| Compound | Theory | Remark | Energy separation to the next level [meV] |
|---|---|---|---|
| strained GaAs:Ge with N_Ge = 1×10¹³ cm⁻³ and ε = +0.26% | VASP (r²SCAN) | the next with an even envelope | 10.7 |
| strained InP:Mg with N_Mg = 3×10¹³ cm⁻³ and ε = −0.15% | VASP (r²SCAN) | the next with an even envelope | 5.87 |
| Si with 2×10¹³ cm⁻³ Al at +0.4% strain | effective-mass theory with HSE06 parameters and dopant level | the next with an even envelope | 29.3 |
| InP with 8×10¹⁶ cm⁻³ Cd at +0.1% strain | VASP (PBEsol) | the next with an even envelope | 3.80 |
| strained GaP:Mg with N_Mg = 7×10¹³ cm⁻³ and ε = +0.42% | VASP (PBEsol) | the next with an even envelope | 21.9 |
| GaP with 1×10¹⁷ cm⁻³ Zn at +0.19% strain | VASP (r²SCAN) | the next with an even envelope | 10.4 |
| Si doped with 5.7×10¹⁴ cm⁻³ As under +0.11% strain | effective-mass theory with HSE06 parameters and dopant level | the next with an even envelope | 5.80 |
| Si with 1.5×10¹³ cm⁻³ Ga at +0.42% strain | VASP (r²SCAN) | the next with an even envelope | 31.0 |